Computed values

Cl substituting for Ni at the coincidence interface of Si-terminated NiSi2(111) with O-terminated α-quartz SiO2(0001), one solute atom per 0.88 nm², with SiO2 strained 2.4% and 2.4% to fit a 7:4 surface-cell match at 19.1° rotation
functional: PBEsol
remark: not checked against measurements; an idealized interface, with no sites tried inside the SiO2; the partner has distorted; the solute relaxes over 1 Å off that site
segregation energy from a substitutional site in bulk NiSi2 (negative if bound) (most stable site): -5.18 eV

regular C-C bond near the interface of SiO2 with the (0001) and (000-1) faces of 4H-SiC (model 4), 1.1 Å into the 4H-SiC from interface 1, the Si face, (0001), of 4H-SiC against SiO2, total charge 0, reaction: C-C + H2S → C-SH + H-C
functional: r2SCAN + harmonic transition-state theory
remark: one path at one site in one model; an end point may not be fully relaxed; more than one step, with one saddle converged; only H's modes are counted; no tunnelling; not checked against measurements
kinetic isotope effect on the forward rate, hydrogen over deuterium (at 125 °C): 2.2
kinetic isotope effect on the forward rate, hydrogen over deuterium (at 400 °C): 1.8

ScF3 (100) facet at its site of sixfold coordination, reaction Sc(CO)2* + 3 F* → Sc vacancy + ScF3(CO)2(g) at a top Sc atom (originally bonded to 6 F), 1.62 nm^2 surface supercell
functional: r2SCAN+rVV10
remark: not checked against measurements; a state may be metastable; includes a rearrangement of the surface; the vacancy's form may be peculiar to r2SCAN+rVV10
desorption energy of the etch product: 3.62 eV

NiSi2, B step (close-packed, with a triangular microfacet) on the (111) surface, fluorite structure, unreconstructed, one layer high
functional: PBEsol
remark: the same calculation in r2SCAN+rVV10 missed its lab check; not converged with the slab's thickness or the k-mesh
step formation energy per length (extrapolated to an isolated step from terraces 4.4 to 14.3 Å wide): 99.9 meV/Å

monoclinic zirconia (space group P2_1/c), Te_O, charge +2, on the O site with 3 Zr at 2.05 to 2.16 Å, atom: O with 3 Zr at 2.14 to 2.30 Å and 1 Te at 2.20 Å, 2.2 Å from the defect
functional: r²SCAN
Bader charge of O (ground state): -1.28 e
change in the Bader charge of O (from the perfect crystal): 0.02 e

chlorinated α-Al2O3(0001) (5.1 nm⁻² terminal Cl, 5.1 nm⁻² μ-OH), reaction O-H* + Hf(NEtMe)4 → O-Hf(NEtMe)3* + HNEtMe (first ligand exchange), periodic surface cell, 1.37 nm²
functional: r2SCAN+rVV10
remark: other bonds change too
zero-point correction to the activation barrier (from an intermediate): -0.03 eV
zero-point correction to the transition-state energy (relative to the separated reactants): -0.04 eV
zero-point correction to the reaction energy (from the separated reactants to the separated products): 0.03 eV

tantalum carbide (space group Fm-3m), free-standing (110) nanofilm (thickness 1.74 nm), 11-layer slab at 300 K, current in the [001] direction
functional: RPBE on rescaled r2SCAN geometries
remark: not checked against measurements
ballistic conductance per width: 17.6 G₀/nm
ballistic conductance per cross-sectional area: 0.778 ×10¹⁵ S/m²
ratio to the bulk's ballistic conductance per area: 0.838
ratio to the bulk's conductivity (at the same constant relaxation time): 0.638

amorphous InZnO_x (In/Zn = 1/1), Zn atom (bonded to 4 O; 3.73 Å from the defect) at an O vacancy (charge 0; the missing O was bonded to 1 In and 2 Zn; nearest metals Zn at 1.4 Å, Zn at 1.7 Å, In at 1.9 Å, Zn at 3.4 Å and Zn at 3.5 Å)
functional: LAK on r2SCAN geometries
remark: such values missed their lab check; a learned potential made the glass
quadrupole coupling C_Q of ⁶⁷Zn: 23.3 MHz

a-In–Ga–Zn–O with cation ratio In:Ga:Zn = 2:1:3, Zn atom (bonded to 4 O; 2.92 Å from the defect) at an O vacancy with two H 3.6 and 3.9 Å away (charge +2; as one H on metal and a hydroxyl; the missing O was bonded to 1 In and 3 Zn; the metals nearest to the vacant site are Zn at 1.7 Å, Zn at 2.2 Å, Zn at 2.2 Å, In at 2.5 Å and Zn at 3.0 Å)
functional: LAK on r2SCAN geometries
remark: such values missed their lab check; a learned potential made the glass
quadrupole coupling C_Q of ⁶⁷Zn: -18.1 MHz

vanadium nitride (space group P-6m2), interstitial Cd diffusion
functional: optB86b-vdW on r2SCAN geometries
remark: not checked against measurements
migration barrier (within the (001) plane): 1.61 eV
upper bound on the migration barrier (in all three dimensions): 1.75 eV
solution energy at the highest saddle (against bulk Cd): 17.18 eV

the gas-phase protolysis ScCp2Cl + HCOOH → Sc(HCOO)Cp2 + HCl
functional: transition-state theory with Eckart tunneling on r2SCAN-D4//ωB97X-D3(BJ)
remark: the same calculation in ωB97M-V missed its lab check on rates; overstated, as the saddle lies below the reactants
log10 of the rate constant in cm³ molecule⁻¹ s⁻¹ (100 °C, high-pressure limit): -11.2
log10 of the rate constant in cm³ molecule⁻¹ s⁻¹ (200 °C, high-pressure limit): -12.1
log10 of the rate constant in cm³ molecule⁻¹ s⁻¹ (300 °C, high-pressure limit): -12.6
log10 of the rate constant in cm³ molecule⁻¹ s⁻¹ (400 °C, high-pressure limit): -13.0

4H-SiC (space group P63mc), Mg on Si's site next to interstitial F, in its lowest form at each charge
functional: HSE06
remark: it may have changed its form; not checked against measurements
change in formation energy at -2% biaxial strain in the (001) plane (charge -1, Fermi level at the valence band top): 562 meV

reactant complex of the gas-phase ligand exchange CoCp2 + Al(CH3)3 → Co(CH3)Cp + Al(CH3)2Cp, doublet spin state
functional: ωB97M-V//ωB97X-D3(BJ)
remark: not checked against measurements
enthalpy at 298 K relative to the separated reactants: -40.2 kJ/mol

atomic H adsorbed on Si-terminated CoSi2(111) precovered with 1.3 iPr-amd per nm², 1.49 nm² cell, iPr-amd: N,N'-diisopropylacetamidinate
functional: rev-vdW-DF2
remark: this method missed its lab check on clean surfaces; the clean surface's cell may differ in width
change in adsorption energy from the clean surface (positive if weaker): 0.00 eV

amorphous SiO2 with surface OH, after rearrangement, one impact of a neutral 25 eV Ar atom, normal impact, in-plane distance from the aim point 1.06 Å for O (depth 2.2 Å) and 1.50 Å for Si (depth 2.4 Å), sample at 0 K, depths referenced to the topmost host atom, negative outward
functional: r2SCAN molecular dynamics
remark: one trajectory, not a mean; a learned potential made the glass
distance from the projectile to its nearest atom (at 1.2 fs): 3.35 Å
distance from the projectile to its nearest atom (at 7.1 fs): 2.91 Å
distance from the projectile to its nearest atom (at 13 fs): 2.33 Å
distance from the projectile to its nearest atom (at 19 fs): 1.88 Å
distance from the projectile to its nearest atom (at 22.9 fs): 1.80 Å
distance from the projectile to its nearest atom (at 27.1 fs): 1.93 Å

AsGaIn≡As• centre near the interface of Al2O3 on As-terminated In0.5Ga0.5As(001), 1.4 Å into the In0.5Ga0.5As from interface 2, the lower As-terminated (001) face of In0.5Ga0.5As against Al2O3, total charge 0, reaction: As-H → H in one of that atom's back bonds
functional: r2SCAN + harmonic transition-state theory
remark: one path at one site in one model; the bonds that change differ from those named; the reactants have a lower arrangement; only H's modes are counted; no tunnelling; not checked against measurements
kinetic isotope effect on the forward rate, hydrogen over deuterium (at 125 °C): 2.2
kinetic isotope effect on the forward rate, hydrogen over deuterium (at 400 °C): 1.7

non-crystalline Hf2Si2O5N2, reaction Hf-O + HCl → Hf-Cl + H-O of one molecule with one Hf-O bond, for a single Hf–O bond of 2.33 Å chosen as representative, the attacked Hf having 5 O and 3 N nearest neighbours and the leaving O having 1 Si and 2 Hf, at 92° and 100° to the bond
functional: r2SCAN+rVV10
remark: this method missed its lab check on reaction energies; a learned potential made the glass; other bonds change too; the search is unsure in glasses with a metal; the molecule falls apart with no barrier; includes a lasting rearrangement of the glass
free energy of reaction (each gas at 1 bar, 25 °C): 0.81 eV
free energy of reaction (each gas at 1 bar, 400 °C): 1.40 eV
free energy of reaction (each gas at 1 bar, 900 °C): 2.16 eV

ZrAl (space group Cmcm), C_i–V_Zr
functional: r²SCAN
remark: not checked against measurements; only metastable, as the same atoms are lower as a pair
formation energy relative to that of C's most stable site (extreme Zr-rich limit, where a native defect costs no energy): 4.15 eV
formation energy relative to that of C's most stable site (extreme Al-rich limit, where a native defect costs no energy): 2.81 eV
formation energy relative to that of C's most stable site (chemical potentials midway between their two extremes): 3.48 eV

(0001) twin boundary in WC-type TaN, uniaxial tension normal to the boundary at 0 K, in-plane lattice fixed, 16-site bicrystal, narrowest width 2.9 Å, boundary spacing 11 Å, 520 eV plane-wave cutoff, strain relative to the clean bicrystal's length
functional: r²SCAN
remark: not fully relaxed
radius of the largest void, to the nearest nucleus (at 21% strain): 2.3 Å
largest lateral slip between neighbouring atoms (at 21% strain): 0.1 Å

bilayer of GaSe-type GaInS2 (S-Ga-In-S from the bottom) in AbbA CaaC stacking, sites labeled bottom to top, uppercase for anions and lowercase for cations
functional: optB86b-vdW
remark: not checked against measurements
valence band maximum relative to the vacuum above: -6.537 eV
conduction band minimum relative to the vacuum above: -5.136 eV

gas-phase dissociative electron attachment e⁻ + CoCp(vtms) → CoCp⁻ + SiMe3(vinyl), vtms: vinyltrimethylsilane
functional: PBE0-D3(BJ)//ωB97X-D3(BJ)
remark: not checked against measurements; a structure keeps a stray imaginary mode
thermochemical threshold energy at 0 K: 1.23 eV

clean bixbyite In2O3(111) surface, reacted HBr (split into Br (on In) and H (on O)), adsorbed at an areal density of 0.56/nm²
functional: r2SCAN on r2SCAN+rVV10 geometries
remark: other products may be lower
shift of the vacuum level by the adsorbate (relative to the adsorbate-free surface): -0.04 eV

zinc-blende GaAs (space group F-43m), Be on Ga's site next to a vacancy of As, net spin 1 μB at charge +1 and 0 μB at charge 0, in a metastable form at charge +1 and 0
functional: r²SCAN
remark: one charge is never the lowest (negative U); one vibration describes it poorly; one charge would lose its carrier to a band; from an extrapolated curve; such values missed their lab check
Huang Rhys factor (charge +1, from the geometry of charge 0): 68

zircon (ZrSiO4), Y_Zr–H_i, charge -1, spin 1/2, about C1 symmetry, nucleus: O with 1 H at 0.98 Å, 1 Si at 1.68 Å, 1 Zr at 2.33 Å and 1 Y at 2.50 Å, 2.33 Å from the atom with the most spin
functional: HSE06
remark: this charge is never the stable one
net p spin on the atom (in its PAW sphere): -0.001 electrons

W-substituted TiO2 (rutile phase, 2 W replacing Ti, 1 Ti vacancy, 16 f.u. cell), putative ground state (lowest found), stress-free, Fmm2, axes of the ideal rutile cell, a ≤ b
functional: PBEsol
remark: not checked against measurements; functionals disagree on whether it's polar; undoped rutile TiO2 comes out much too soft; includes local shifts around the defects
mean polar displacement of Ti along a: 0.000 Å
mean polar displacement of Ti along b: 0.000 Å
mean polar displacement of Ti along c: 0.026 Å

wurtzite AlN (space group P63mc), interstitial Ti, charge +2, 2 unpaired electrons, no free-carrier scattering, 1e20 defects/cm³
functional: r2SCAN + T-matrix and Boltzmann transport
remark: this method missed its lab check on dopants that give free carriers; the defect's scattering is probably a little low; leaves out scattering by the defect's spin or reorientation
lattice thermal conductivity at 300 K (perpendicular to c): 160 W/(m K)
lattice thermal conductivity at 300 K (along c): 133 W/(m K)

the intermediate in the aqueous oxidation of the Ge-Ge bond of Ge(OGeH3)(GeH3)2-GeH3 (a cluster model of germanium under its native oxide) by peracetic acid, 3 further explicit waters, etchant at 1 mol/L, multistep oxidation; at this point: adduct
functional: ωB97M-V/SMD//B3LYP-D4
Ge-Ge Wiberg bond order (bond to the leaving group): 0.96
intrinsic atomic orbital charge on the central Ge: 0.39 e
intrinsic atomic orbital charge on the leaving Ge: 0.28 e

bare Si0.5Ge0.5(100) in the p(2×2) buckled-dimer reconstruction, surface Si atom (bonded to Si and 2 Ge, and to N of the adsorbate; 0.4 Å below the adsorbate-free surface's top heavy atom) beside intact adsorbed SiMe3(NMe2), adsorbed at an areal density of 0.82/nm²
functional: r2SCAN ΔSCF on r2SCAN+rVV10 geometries
remark: its lab check passed, but had no case like this; one random arrangement of the alloy
core-level Si 2p3/2 binding energy (from the vacuum level of the adsorbate-free surface, calibrated to one measured line): 104.91 eV
core-level Si 2p3/2 binding-energy shift (relative to the substrate's own line): 0.70 eV
initial-state part of the Si 2p3/2 shift (relative to the substrate's own line): 0.60 eV
final-state (screening) part of the Si 2p3/2 shift (relative to the substrate's own line): 0.10 eV

amorphous InZnO_x (In/Zn = 1/5), O atom (bonded to 1 In and 3 Zn; 3.01 Å from the defect) at an O vacancy holding one H (charge +1; as H on metal; the missing O was bonded to 1 In and 3 Zn; nearest metals In at 2.0 Å, Zn at 2.1 Å, Zn at 2.3 Å, Zn at 3.1 Å and Zn at 3.2 Å)
functional: r²SCAN
remark: not checked against measurements; a learned potential made the glass; without the cell's charged background, about 0.2 eV higher per unit of positive charge; with the core hole its sign may differ
initial-state O 1s binding-energy shift (relative to its element's mean in the defect-free film): 0.11 eV
initial-state O 1s binding-energy shift (relative to the same atom without the defect): 0.03 eV

thermal ALD of ZrSi2 on ZrSi2(021) with Si termination (lattice axes c < a < b), ZrF4 then Si2H6, doses: 10 Pa for 2 s then 100 Pa for 10 s, with 5 s purges
functional: a mean-field microkinetic model on optB88-vdW//rev-vdW-DF2 (worse than guessing on published processes)
remark: this model missed its lab check; some by-products' volatility is assumed
lowest temperature of the ALD window (scanned from 50 to 400 °C): 325 °C
highest temperature of the ALD window (scanned from 50 to 400 °C): 400 °C

tetragonal germanium dioxide, Hg_Ge, charge -1, spin 1/2, about D2h symmetry, nucleus: Ge with 6 O at 1.86 to 1.91 Å, 5.77 Å from the atom with the most spin, mean of 2 alike
functional: r2SCAN on HSE06 geometries
remark: the sign means little, as η is near 1
quadrupole coupling eQVzz/h of ⁷³Ge: -18.8 MHz

amorphous GaZnO_x (Ga/Zn = 1/1), Ga atom (neighbours O at 1.82, 1.84, 1.85 and 1.85 Å; nearest metal Ga at 2.94 Å; 2.8 Å from the defect) at interstitial H (charge +1; as a hydroxyl; nearest metals Ga at 2.4 Å, Zn at 2.7 Å, Ga at 2.8 Å, Zn at 2.8 Å and Ga at 3.4 Å)
functional: HSE06 ΔSCF on r2SCAN geometries
remark: not checked against measurements; a learned potential made the glass; without the cell's charged background, about 0.2 eV higher per unit of positive charge
core-level Ga 2p binding-energy shift (relative to its element's mean in the defect-free film): 0.28 eV